According to r²SCAN, MoPb2O5 (C2/m) (+2% uniaxial strain along [010], other dimensions held) has a harmonic average of the effective mass of holes over crystal directions of 2.320 mₑ, a strain energy of 1.234 meV/atom and a uniaxial stress σ (positive in tension) of 1.464 GPa.
At the GGA-PBE level, Ga2YN3 (P3m1) shows a harmonic average of the effective mass of holes over crystal directions of 2.448 mₑ.
At the PW91 level, Mg2Na2CS (P4mm) (+1.5% biaxial strain in the (001) plane, other dimensions held) shows a harmonic average of the effective mass of holes over crystal directions of 0.879 mₑ.
According to SCAN, Ta2O5 (Cmmm) has a harmonic average of the effective mass of holes over crystal directions of 2.198 mₑ.
At the r²SCAN level, ZnSnO3 (R32) (at 7.5 GPa) shows a harmonic average of the effective mass of holes over crystal directions of 1.650 mₑ.
According to r²SCAN, MgScGaO4 (R3m) (+1.5% biaxial strain in the (0001) plane) has a harmonic average of the effective mass of holes over crystal directions of 1.415 mₑ, a strain energy of 4.388 meV/atom and a mean biaxial stress (tension positive) of 4.199 GPa.
At the WC level, HfLi2F6 (P-31m) (remark: doubtful) shows a harmonic average of the effective mass of holes over crystal directions of 2.119 mₑ.
According to GGA-PBE, Zn3Mg4O7 (R3m) has a harmonic average of the effective mass of holes over crystal directions of 1.234 mₑ.
At the GLLB-SC level, Al2GaInSe6 (Pm) shows a harmonic average of the effective mass of holes over crystal directions of 0.797 mₑ.
At the PBE+D3(BJ) level, In3GaSe4 (P3m1) (-2% uniaxial strain along [11-20]) shows a harmonic average of the effective mass of holes over crystal directions of 0.161 mₑ, a strain energy of 2.417 meV/atom and a uniaxial stress σ (positive in tension) of -1.290 GPa.
According to optB88-vdW, Sc2Sb2S3Se3 (R3m) (at 1 GPa) has a harmonic average of the effective mass of holes over crystal directions of 0.955 mₑ.
According to r²SCAN, MgZnO2 (Pmc21) (-0.8% uniaxial strain along [100]) (remark: doubtful) has a harmonic average of the effective mass of holes over crystal directions of 1.168 mₑ.